First-principles data

According to DFT-r2SCAN, an N vacancy in a stack of orthorhombic Hf0.5Zr0.5O2 between TiN(111) electrodes with 5.6 more O per nm² (6-fold Ti-coordinated site in the electrode, 1.1 Å from interface 1, 6.3×10¹³ cm⁻²) (remark: one site in one model) has a shortest distance across the vacancy, Ti-Ti of 2.91 Å.
At the DFT-r2SCAN level, an N vacancy in a stack of amorphous HfO$_2$ sandwiched between TiN(001) electrodes, with an excess of 5.2 O per nm² (6-fold Ti-coordinated site in the electrode, 4.3 Å from interface 1, 8.6×10¹³ cm⁻²) (remark: one site in one model; includes another atom's leaving its site) shows a shortest distance across the vacancy, Ti-Ti of 3.09 Å.